Computed values

- double half-Heusler Ti₂Ni₂InSb: PET-OMat-S (machine-learned potential) Voigt–Reuss–Hill shear modulus 62.75 GPa, Hill Young's modulus EH 160.2 GPa, elastic modulus C11 209.0 GPa, elastic modulus C12 74.31 GPa, elastic modulus C13 74.68 GPa, elastic modulus C33 207.9 GPa
- Fe₂Pt₂PdNi₃ [P4mm, no. 99]: DFT-PBEsol average DOS within approximately ±0.4 eV of the Fermi level 0.971 states/eV per atom, spin polarisation in the vicinity of the Fermi level -56.47 %, largest on-site spin moment 3.129 μ_B